Computed values

1. C on O's site with added H near the interface of amorphous Al2O3 on amorphous InGaZnO4, 6.3 Å into the amorphous InGaZnO4 from interface 2: r2SCAN meta-GGA (remark: one site in one model; one charge is only metastable; the passivant doesn't stay bonded at the defect; includes a wider rearrangement of the stack; an unsure charge correction; the same calculation in HSE06 missed its lab check) transition level above valence band of amorphous InGaZnO4 (+5/+4) 4.69 eV
2. α-GaN, Fe on the Ga site next to a N interstitial (Fe_Ga–Nᵢ), charge 0, spin 2, about Cs symmetry, nucleus: Fe with 5 N at 1.77 to 2.06 Å, part of the defect and with the most spin: DD-PBE0 on HSE06 geometries (remark: transition-metal guests' couplings missed their lab check; the orbital term is left out, and may be large) isotropic ⁵⁷Fe hyperfine coupling a -14.3 MHz, axial ⁵⁷Fe hyperfine coupling b (A∥ = a + 2b) -3.64 MHz
3. Ba-doped monoclinic Hf₀.₅Zr₀.₅O₂ (P21/c) with Ba on 6.25% of cation sites and charge-compensating vacancies on 3.12% of O sites, +2% biaxial strain relative to the polar phase's (111) plane, lowest-energy orientation for this phase, one Hf₁₅Zr₁₅Ba₂O₆₂ SQS cell: r2SCAN meta-GGA (remark: not checked against measurements; the polar phase is strongly distorted) energy relative to the polar Pca21 film -6.3 meV per formula unit
4. amorphous Ta₂O₅ with 4.7 OH/nm², reaction O-Zr(NEtMe)3* + H2O → O-Zr(NEtMe)2(OH)* + HNEtMe (co-reactant's ligand exchange; following O-H* + Zr(NEtMe)4 → O-Zr(NEtMe)3* + HNEtMe; the grafted Zr is bonded to one O and one OH of the surface), 1.27 nm² surface cell: HSE06-D3(BJ)//r2SCAN+rVV10 (remark: not checked against measurements; one patch of a glass that a learned potential made) adsorption energy before reaction (negative if bound) -0.81 eV, reaction energy (from the separated reactants to the separated products, at the best site found) -0.65 eV
5. SiH₄(ads) on TaSi₂(101̄2) (Si-term., 7.9 CH₃/nm² preadsorbed), surface cell area 1.53 nm²: rev-vdW-DF2 (remark: the surface itself rearranges; the layer rearranges into a higher form than its reference, and a lower one may exist; it may split as it lands; the layer has a lower arrangement that the search missed) net Bader charge on the adsorbate -0.73 e, work function change on adsorption -0.17 eV, highest harmonic wavenumber of the adsorbate 2163 cm-1
6. monoclinic ZrO₂ in P2₁/c, Cl on the O site next to F at an interstitial site (Cl_O–Fᵢ), charge -1, spin 1/2, on the O site with 3 Zr at a mean 2.09 Å, about C1 symmetry, nucleus: F with 3 Zr at 2.14 to 2.56 Å and 1 O at 2.29 Å, part of the defect, 3.37 Å from the atom with the most spin: DD-PBE0 on HSE06 geometries isotropic ¹⁹F hyperfine coupling a 18.4 MHz, axial ¹⁹F hyperfine coupling b (A∥ = a + 2b) 5.44 MHz, net spin on the atom (in its Voronoi cell) 0.009 electrons
7. Hf in P63/mmc, interstitial C at the I2 stacking fault on (0001): PBEsol on r2SCAN geometries (remark: not checked against measurements) segregation energy (on the lowest site in the fault, negative if bound) -0.106 eV
8. θ-Al₂O₃, F on the O site next to H at an interstitial site (F_O–Hᵢ), charge +1, spin 1/2, on the O site with 3 Al at a mean 1.83 Å, about C1 symmetry, nucleus: O with 4 Al at 1.82 to 2.02 Å, 2.3 Å from the atom with the most spin: r2SCAN on HSE06 geometries (remark: this charge is never the stable one; in a test radical the isotropic part was over 25% off the all-electron value) isotropic ¹⁷O hyperfine coupling a -17.6 MHz, axial ¹⁷O hyperfine coupling b (A∥ = a + 2b) -4.07 MHz
9. Si(110), with one H on each top Si atom, ordered monolayer of the alkyne C20H38 (Si-H* + R-C≡CH → Si-CH=CHR*, R = octadecyl), 4.79 molecules per nm², 2 per cell: rev-vdW-DF2 (remark: this kind of calculation missed its lab check; such tilts were far too large) mean tilt of the tails from the surface normal 35 degrees
10. α-Ga₂O₃ (R-3c) doped with Zr on 6.25% of the Ga sites (2.6×10²¹ cm⁻³), periodically repeated neutral dopants, lattice constants fixed at the undoped r2SCAN values, no SOC: TASK on r2SCAN geometries (remark: not checked against measurements; one dopant per cell can't show mixed charge states; dopant states pin the Fermi level, so the carrier count is an estimate) number of free electrons per dopant 0.82
11. gaseous SF6, name: sulfur hexafluoride: binary-encounter-Bethe (BEB) theory on G0W0 levels//ωB97X-D3(BJ) (remark: not checked against measurements) electron energy at the peak of the ionization cross section 123 eV
12. AlSb (F-43m) with Sn on 6.25% of the Al sites (1.1×10²¹ cm⁻³), periodic array of neutral dopants, at the undoped r2SCAN+rVV10 lattice, no spin-orbit coupling: HSE06 on r2SCAN geometries (remark: not checked against measurements; a negative gap means that bands overlap; its carriers are neither clearly free nor bound) computed gap between the doped cell's filled and empty bands (at the sampled k-points) -0.251 eV
13. the reaction TiI4* → TiI3* + I* on Al-terminated γ-TiAl(110) precovered with 3.7 CH3CH(CH2)CH3 per nm², 1.37 nm² cell: rev-vdW-DF2 (remark: the surface itself rearranges; the layer rearranges into a higher form than its reference, and a lower one may exist; may include a further rebuilding of the surface; DFT didn't follow the whole path) Ti-I distance in the transition state (breaking bond) 3.55 Å, magnitude of the transition state's imaginary frequency (rigid slab) 17 cm-1, net Bader charge on the adsorbate in the transition state -1.15 e, zero-point correction to the forward barrier -0.01 eV
14. TiN(111), with a full layer of NH in the places of the next N, surface N atom (bonded to H and 3 Ti, and to Hf of the adsorbate; donating an H bond to F; level with the adsorbate-free surface's top heavy atom; one of 3 alike) beside intact adsorbed HfF4, coverage 1.08 per nm²: RPBE ΔSCF on r2SCAN+rVV10 geometries (remark: its lab check passed, but had no case like this; an idealized termination) core-level N 1s binding energy (from the Fermi level, calibrated to one measured line) 396.70 eV, core-level N 1s binding-energy shift (relative to the substrate's own line) -0.52 eV
15. pristine Ir(111), band of the umbrella of CH3 bonded to C (mixed with the antisymmetric deformation of CH3 bonded to C; one mode per cell) at the reacting site after the step Pt(MeCp)Me3 → Pt(MeCp)Me2* + Me*, cell area 1.0 nm²: r2SCAN+rVV10 (remark: not checked against measurements; other bonds also changed, which the equation doesn't show; the product may have lower forms) infrared intensity (per cell, field normal to the surface) 2.5 km/mol
16. bilayer of MoSiGeN4 (N-Ge-N-Mo-N-Si-N from the bottom) on MoSiGeN4 (N-Si-N-Mo-N-Ge-N from the bottom) in AbBcBbA BcCaCcB stacking, site letters run upward through the stack, cations lowercase and anions uppercase: r2SCAN+rVV10 (remark: not checked against measurements) valence band maximum relative to the vacuum above (at Γ) -5.116 eV, share of the valence band maximum on layer 1 from the bottom 69 %, share of the valence band maximum on layer 2 from the bottom 31 %, conduction band minimum relative to the vacuum above (at K) -3.806 eV, share of the conduction band minimum on layer 1 from the bottom 0.00 %, share of the conduction band minimum on layer 2 from the bottom 100 %
17. HfO₂(001) (monoclinic, clean surface), Cl atom (bonded to Ta; Cl-Ta 2.33 Å) of intact adsorbed TaCl5, adsorbed at an areal density of 0.95/nm²: r2SCAN on r2SCAN+rVV10 geometries (remark: the surface is metastable, as it has a lower form; at best metastable, as a reacted form is lower) Bader charge of Cl (ground state) -0.54 e, Bader charge of Cl (with the core hole, counting its charge) 0.07 e, adsorbate's gain of Bader electrons with the core hole (which overstates the charge transfer) 0.20
18. single Zr atom on suspended single-layer GaS with one V_S in the top face: HSE06+rVV10 on r2SCAN+rVV10 geometries (remark: the same calculation in r2SCAN+rVV10 missed its lab check; a lower state that displaces an atom of the sheet isn't counted) binding energy (at its deepest site, against the free atom, positive if bound) 5.08 eV, energy relative to an adatom on the pristine sheet (at its deepest site) -1.80 eV
19. reaction Ru(chd)(CO)3* → Ru(CO)3* + chd* on Al-terminated RuAl(100) precovered with 1.2 chd per nm², 1.61 nm² cell, chd: 1,3-cyclohexadiene: rev-vdW-DF2 (remark: a lower path may have been missed; DFT didn't follow the whole path) Ru-C distance in the transition state (breaking bond) 2.13 Å, magnitude of the transition state's imaginary frequency (rigid slab) 148 cm-1, net Bader charge on the adsorbate in the transition state -1.90 e, zero-point correction to the forward barrier -0.06 eV
20. Mo in Im-3m, randomly placed Ta atoms on Mo sites, 12.0 per 100 lattice sites: GGA-PBEsol density 11.4 g/cm³, volume change from the perfect crystal with as many sites (uncertain by 0.5 points or more) 1.5 %
21. Ti3SiC2 in P63/mmc, Re migration by the vacancy mechanism, on Si's site, paired with a vacancy of Si: optB86b-vdW on r2SCAN geometries (remark: the same calculation in r2SCAN missed its lab check; diffusion in real samples may be far faster) activation energy of diffusion with equilibrium vacancies (against bulk Si) 3.09 eV
22. amorphous SiO2 with 4.1 OH per nm², reaction O-H* + O-Si(OH)3* → (O)2Si(OH)2* + H2O (condensation; following O-H* + SiCl4 → O-SiCl3* + HCl and then O-SiCl3* + H2O → O-SiCl2(OH)* + HCl and then O-SiCl2(OH)* + H2O → O-SiCl(OH)2* + HCl and then O-SiCl(OH)2* + H2O → O-Si(OH)3* + HCl; the grafted Si is bonded to one O of the surface), 1.45 nm² cell: HSE06-D3(BJ)//r2SCAN+rVV10 with a CCSD(T) cluster correction (remark: not checked against measurements; one patch of a glass that a learned potential made) activation barrier (largest rise from a minimum to a saddle) 1.21 eV, reverse barrier (largest rise from a minimum to a saddle) 0.99 eV
23. cleavage of SiH₃CH₃* into SiH₂CH₃* + H* on a tetragonal WSi₂(112) slab terminated by Si and pre-covered by 4.8 CH₃ per nm², surface cell area 1.24 nm²: harmonic transition-state theory on RPBE//rev-vdW-DF2 (remark: the surface itself rearranges; the layer rearranges into a higher form than its reference, and a lower one may exist; the barrier may be too low, as DFT didn't follow the whole path; DFT didn't follow the whole path; the reactant is unbound in this method, so this means little) log10 of the forward rate constant in s⁻¹ (200 °C) -6.8, log10 of the forward rate constant in s⁻¹ (300 °C) -3.6, log10 of the forward rate constant in s⁻¹ (400 °C) -1.4
24. fourth transition state in the aqueous cleavage of the Si-N bond of Si(OSiH3)(NH2)2-NHSiH3 (a cluster model of silicon oxynitride) by HF with HCl, 3 further explicit waters, etchant at 1 mol/L, its parts already together, associative path; at this point: Si-N breaks: ωB97M-V/SMD//B3LYP-D4 Si-N Wiberg bond order (bond to the leaving group) 0.07, intrinsic atomic orbital charge on the central Si 1.88 e, intrinsic atomic orbital charge on the leaving N -1.01 e
25. PtAl₂ in Fm3̄m, fluorite, sheared on the (111) plane in the [112̄] direction, all other stresses relaxed to zero: r2SCAN meta-GGA (remark: past the first instability in r2SCAN) shortest Al-Al distance (among the unstrained crystal's neighbours, at the highest stress) 2.57 Å, longest Al-Al distance (among the unstrained crystal's neighbours, at the highest stress) 3.74 Å, shortest Pt-Al distance (among the unstrained crystal's neighbours, at the highest stress) 2.55 Å, longest Pt-Al distance (among the unstrained crystal's neighbours, at the highest stress) 2.73 Å
26. amorphous In-Zn oxide (In:Zn = 1:1), Zn atom (neighbours O at 1.95, 1.96, 2.05 and 2.18 Å; H at 1.83 Å; nearest metal Zn at 2.76 Å; 1.83 Å from the defect) at an O vacancy with one H 4.6 Å away (charge -1; as H on metal; the missing O was bonded to 3 In and 1 Zn; the metals nearest to the vacant site are In at 1.7 Å, In at 2.3 Å, In at 2.5 Å, In at 2.5 Å and Zn at 3.5 Å): LAK on r2SCAN geometries (remark: such values missed their lab check; a learned potential made the glass; it may ionize in a larger cell; metals trap two of the electrons, and in HSE06 such forms are almost never as stable as charge +1) quadrupole coupling C_Q of ⁶⁷Zn -11.5 MHz, field-gradient asymmetry η 0.81
27. HfZrO₄ in Pc, Sr on the Hf site next to an O-site vacancy (Sr_Hf–V_O), polar orthorhombic phase, Hf and Zr in alternate (001) planes, charge +1, spin 1/2, on the O site with 2 Hf and 1 Zr at a mean 2.11 Å, about C1 symmetry, nucleus: Zr with 7 O at 2.06 to 2.29 Å, 2.09 Å from the atom with the most spin: HSE06 hybrid DFT (remark: this charge is never the stable one) quadrupole coupling eQVzz/h of ⁹¹Zr 28.4 MHz, field-gradient asymmetry η 0.70, net spin on the atom (in its Voronoi cell) -0.015 electrons, net s spin on the atom (in its PAW sphere) -0.003 electrons, net p spin on the atom (in its PAW sphere) -0.001 electrons, net d spin on the atom (in its PAW sphere) -0.011 electrons
28. protonolysis reaction Ti(CH₃O)Br₃(g) + CH₃OH(g) → Ti(CH₃O)₂Br₂(g) + HBr(g): transition-state theory with Eckart tunneling on r2SCAN-D4//ωB97X-D3(BJ) (remark: the same calculation in ωB97M-V missed its lab check on rates) log10 of the rate constant in cm³ molecule⁻¹ s⁻¹ (100 °C, high-pressure limit) -15.2, log10 of the rate constant in cm³ molecule⁻¹ s⁻¹ (200 °C, high-pressure limit) -15.0, log10 of the rate constant in cm³ molecule⁻¹ s⁻¹ (300 °C, high-pressure limit) -14.9, log10 of the rate constant in cm³ molecule⁻¹ s⁻¹ (400 °C, high-pressure limit) -14.7
29. c-BAs, Au on the B site (Au_B): r2SCAN with HSE06 band edges zero phonon line (hole capture at charge -1) 1.03 eV, relaxation energy (hole capture at charge -1) 0.09 eV, mean phonon energy (hole capture at charge -1) 69 meV, lower bound on the Huang Rhys factor (hole capture at charge -1) 1.2, classical barrier to nonradiative capture (hole capture at charge -1) 2.60 eV, emission width at 300 K (hole capture at charge -1) 0.19 eV
30. a shorted capacitor of wurtzite Al0.67Sc0.33N (0001) between Mo(110) electrodes, 8 cation planes thick, ordered alloy with zigzag chains of the rarer cation, bcc Mo strained to fit the film, abrupt single-domain model, with 1/3 N added for each outermost cation at its top interface, polarized away from the top interface: LDA on r2SCAN+rVV10 geometries (remark: not checked against measurements; an electrode reconstructed) out-of-plane electric field in the film (negative if it opposes the polarization) 1.2 MV/cm
31. single Sb adatom on θ-TaN(0001), with a full layer of NH in the places of the next N: transition-state theory on r2SCAN+rVV10 with rev-vdW-DF2's prefactor (remark: this method missed its lab check on barriers; the program warned about an electronic state; the slab's magnetism may be an artefact; an idealized termination) rate per path of hopping in the easiest direction (25 °C) 2.6e+07 s⁻¹, rate per path of hopping in the easiest direction (100 °C) 2.5e+08 s⁻¹, rate per path of hopping in the easiest direction (250 °C) 3.2e+09 s⁻¹, rate per path of hopping in the easiest direction (400 °C) 1.3e+10 s⁻¹
32. a-GaZnO (Ga:Zn = 1:2), O atom (bonded to 1 Ga and 2 Zn; 3.38 Å from the defect) at an O vacancy (charge +2; the missing O was bonded to 4 Zn; nearest metals Zn at 2.4 Å, Zn at 2.5 Å, Zn at 2.7 Å, Zn at 2.8 Å and Zn at 3.2 Å): LAK on r2SCAN geometries (remark: such values missed their lab check; a learned potential made the glass) quadrupole coupling C_Q of ¹⁷O 4.62 MHz